Computed values

As4OS3·H2O [P1]
functional: r²SCAN+D4
heat of formation: -0.53 eV per atom